Task: estimate the one-shot HSE06 on r2SCAN+rVV10 orbitals and geometries result for a free-standing (100) film of 6 cation layers cut from antipolar orthorhombic (Pbca) Hf0.5Zr0.5O2 (indexed on a 10.0 × 5.2 × 5.1 Å cell, Hf and Zr in alternate planes, with 1 HF taken up on each face per 27 Å² cell) (remark: not checked against measurements; the bare film is only metastable).
Answer: average adsorption energy E_ads per HF molecule, referenced to the clean slab (negative if favourable) -2.224 eV

Q: What does PBEsol ΔSCF on r2SCAN geometries give for Zn on Ti's site in anatase TiO2 (I41/amd) (charge 0, atom: O with 1 O at 1.52 Å and 2 Ti at 1.95 to 1.99 Å, 2.6 Å from the defect) (remark: such values missed their lab check; metastable, as the same atoms form a lower defect)?
A: The change in oxygen 1s binding energy from its perfect-crystal value is 2.33 eV.

Q: What does r2SCAN give for an In atom (bonded to 5 O; 2.83 Å from the defect) at an O vacancy (charge +2; the missing O was bonded to 3 In and 1 Zn; nearest metals In at 2.3 Å, In at 2.5 Å, In at 2.6 Å, In at 2.8 Å and Zn at 2.9 Å) in amorphous oxide of In and Zn in the atomic ratio 2:1 (remark: such values missed their lab check, which had only other elements; a learned potential made the glass; includes a lasting rearrangement of the glass)?
A: The quadrupole coupling constant C_Q of ¹¹⁵In is 166 MHz and the asymmetry ηQ of the quadrupole coupling tensor is 0.53.

Task: estimate the r2SCAN molecular dynamics result for the recoil ejection of Ge from the surface of bare rutile GeO₂(110) (1.07 nm² slab at 0 K, Ge launched at 15.68 eV along the outward normal from 1.48 Å below the top atom, 5 bonds to substrate O, single run).
Answer: increase in potential energy at t = 77.42 fs 11.88 eV, increase in potential energy at t = 95.42 fs 12.67 eV and increase in potential energy at t = 116.42 fs 13.00 eV

Task: estimate the LAK on r2SCAN geometries result for a Ga atom (bonded to 5 O; 2.27 Å from the defect) at interstitial H (charge +1; as a hydroxyl; nearest metals Ga at 2.3 Å, Zn at 2.6 Å, Zn at 2.6 Å, Ga at 3.0 Å and Zn at 3.3 Å) in amorphous oxide of Ga and Zn in the atomic ratio 2:1 (remark: such values missed their lab check; a learned potential made the glass).
Answer: ⁷¹Ga quadrupole coupling constant (C_Q) 11.7 MHz

Q: What does r2SCAN+rVV10//rev-vdW-DF2 give for MoO₂Br₂(ads) on the mixed Mo–Si termination of tetragonal MoSi₂(110) (remark: the same calculation in rev-vdW-DF2 missed its lab check on binding energies)?
A: The ΔG_ads (harmonic approximation, 200 °C, 10 Pa) is -2.74 eV, the ΔG_ads (harmonic approximation, 300 °C, 10 Pa) is -2.44 eV and the ΔG_ads (harmonic approximation, 400 °C, 10 Pa) is -2.15 eV.

Task: estimate the PBEsol on r2SCAN geometries result for Sb on Ti's site in amorphous Ti35Al15N50 (mean over sites) (remark: not checked against measurements; a learned potential made the glass; some hops don't start from their lowest state; only 1 site gave a value; sites were chosen for an easy hop of the host's atom).
Answer: Eb(solute–V_Ti), neighbouring pair, positive for attraction 0.33 eV and vacancy-assisted diffusion activation energy measured from the Ti self-diffusion value (difference of migration barriers, less the binding to the vacancy) -0.68 eV

Q: What does r2SCAN-D4//ωB97X-D3(BJ) give for the product complex of the gas-phase ligand exchange Ir(acac)(cod) + Al(CH3)3 → Ir(CH3)(cod) + Al(acac)(CH3)2 (singlet; acac: acetylacetonate, cod: 1,5-cyclooctadiene) (remark: not checked against measurements)?
A: The 298 K enthalpy referenced to the isolated reactants is -200.3 kJ/mol.